Q: What does LAK on r2SCAN geometries give for an O atom (bonded to 2 In and 1 Ga; 2.88 Å from the defect) at an O vacancy (charge 0; the missing O was bonded to 3 In; nearest metals In at 1.7 Å, In at 1.8 Å, In at 2.1 Å, Zn at 3.1 Å and In at 3.2 Å) in non-crystalline InGaZnO<sub>4</sub> (remark: such values missed their lab check; a learned potential made the glass)?
A: The C_Q(¹⁷O) is 5.26 MHz.